{"formula": "Pt2PdCa", "sg": "R-3m, no. 166", "xc": "DFT (r2SCAN)", "nearest neighbours (Pt–Pt) [Å]": 2.66, "nearest neighbours (Pd–Pt) [Å]": 2.67, "nearest neighbours (Ca–Pt) [Å]": 3.06, "nearest neighbours (Ca–Pd) [Å]": 3.09}
{"formula": "VSc2MgO6", "sg": "P1, no. 1", "xc": "r2SCAN+U", "nearest neighbours (V–O) [Å]": 1.81, "nearest neighbours (Mg–O) [Å]": 2.01, "nearest neighbours (Sc–O) [Å]": 2.03}
{"formula": "PdErGe", "sg": "Imm2, no. 44", "xc": "DFT (r2SCAN)", "nearest neighbours (Pd–Ge) [Å]": 2.53, "nearest neighbours (Er–Pd) [Å]": 2.92, "nearest neighbours (Er–Ge) [Å]": 2.95}
{"formula": "CuYSi", "sg": "P63/mmc, no. 194", "xc": "DFT (r2SCAN)", "nearest neighbours (Cu–Si) [Å]": 2.37, "nearest neighbours (Y–Cu) [Å]": 3.05}
{"formula": "Au6MgSb", "sg": "P4/mmm, no. 123", "xc": "DFT (r2SCAN)", "nearest neighbours (Au–Au) [Å]": 2.89, "nearest neighbours (Mg–Au) [Å]": 2.89, "nearest neighbours (Au–Sb) [Å]": 2.90}
{"formula": "CuLi4TeO6", "sg": "C2, no. 5", "xc": "r2SCAN+U", "nearest neighbours (Te–O) [Å]": 1.91, "nearest neighbours (Cu–O) [Å]": 1.99, "nearest neighbours (Li–O) [Å]": 2.03}
{"formula": "TiBrCl2", "sg": "Amm2", "xc": "r2SCAN+U+rVV10", "nearest neighbours (Ti–Cl) [Å]": 2.42, "nearest neighbours (Ti–Br) [Å]": 2.57}
{"formula": "Ni5Ta2", "sg": "Ibam, no. 72", "xc": "DFT (r2SCAN)", "nearest neighbours (Ni–Ni) [Å]": 2.39, "nearest neighbours (Ta–Ni) [Å]": 2.54}
{"formula": "Cr2NiTe4", "sg": "Fd-3m, no. 227", "xc": "DFT (r2SCAN)", "nearest neighbours (Ni–Te) [Å]": 2.47, "nearest neighbours (Cr–Te) [Å]": 2.73}
{"formula": "RhNi3Sc2Si4", "sg": "P-4m2, no. 115", "xc": "DFT (r2SCAN)", "nearest neighbours (Ni–Si) [Å]": 2.21, "nearest neighbours (Rh–Si) [Å]": 2.34, "nearest neighbours (Sc–Ni) [Å]": 2.90}
{"formula": "In4Sr3Ge4", "sg": "Immm, no. 71", "xc": "DFT (r2SCAN)", "nearest neighbours (Ge–Ge) [Å]": 2.68, "nearest neighbours (In–Ge) [Å]": 2.83, "nearest neighbours (Sr–Ge) [Å]": 3.30}
{"formula": "Ag3Mg2Sr", "sg": "P6/mmm, no. 191", "xc": "DFT (r2SCAN)", "nearest neighbours (Mg–Ag) [Å]": 2.81, "nearest neighbours (Sr–Mg) [Å]": 3.44}
{"formula": "ordered YGa0.5Al0.5", "sg": "P21/m, no. 11", "xc": "DFT (r2SCAN)", "nearest neighbours (Ga–Al) [Å]": 2.60, "nearest neighbours (Y–Ga) [Å]": 3.06}
{"formula": "PuLi2F6", "sg": "P-31m, no. 162", "xc": "DFT (r2SCAN)", "nearest neighbours (Li–F) [Å]": 2.00, "nearest neighbours (Pu–F) [Å]": 2.17}
{"formula": "InZn3Zr12", "sg": "P4/mmm, no. 123", "xc": "DFT (r2SCAN)", "nearest neighbours (Zr–Zn) [Å]": 3.07, "nearest neighbours (Zr–Zr) [Å]": 3.07, "nearest neighbours (Zr–In) [Å]": 3.09}
{"formula": "Au3Sn2Te2", "sg": "C2/m", "xc": "r2SCAN+rVV10", "nearest neighbours (Au–Sn) [Å]": 2.73, "nearest neighbours (Au–Te) [Å]": 2.84}
{"formula": "KLaPaS4", "sg": "Imma", "xc": "r2SCAN+rVV10", "nearest neighbours (Pa–S) [Å]": 2.72, "nearest neighbours (La–S) [Å]": 2.89, "nearest neighbours (K–S) [Å]": 2.98}
{"formula": "Al2ZrSc3", "sg": "P4/mmm, no. 123", "xc": "DFT (r2SCAN)", "nearest neighbours (Sc–Al) [Å]": 2.94, "nearest neighbours (Sc–Zr) [Å]": 3.17}
{"formula": "RbPdNp2S4", "sg": "Cmcm", "xc": "DFT (r2SCAN)", "nearest neighbours (Pd–S) [Å]": 2.42, "nearest neighbours (Np–S) [Å]": 2.71, "nearest neighbours (Rb–S) [Å]": 3.22}
{"formula": "Cs8O3Br2", "sg": "C2/m, no. 12", "xc": "r2SCAN+rVV10", "nearest neighbours (Cs–O) [Å]": 2.78, "nearest neighbours (Cs–Br) [Å]": 3.58}
{"formula": "NpLiClF4", "sg": "C2/m, no. 12", "xc": "r2SCAN+U", "nearest neighbours (Li–F) [Å]": 1.82, "nearest neighbours (Np–F) [Å]": 2.12, "nearest neighbours (Np–Cl) [Å]": 2.74}
{"formula": "Pt6VTi", "sg": "P4/mmm, no. 123", "xc": "DFT (r2SCAN)", "nearest neighbours (Pt–Pt) [Å]": 2.76, "nearest neighbours (Ti–Pt) [Å]": 2.76, "nearest neighbours (V–Pt) [Å]": 2.77}
{"formula": "Mg2Te3", "sg": "C2/c", "xc": "r2SCAN+rVV10", "nearest neighbours (Te–Te) [Å]": 2.84, "nearest neighbours (Mg–Te) [Å]": 2.85}
{"formula": "YGa2Sn2", "sg": "Cmcm", "xc": "DFT (r2SCAN)", "nearest neighbours (Ga–Ga) [Å]": 2.63, "nearest neighbours (Ga–Sn) [Å]": 2.96, "nearest neighbours (Y–Ga) [Å]": 3.08, "nearest neighbours (Sn–Sn) [Å]": 3.27}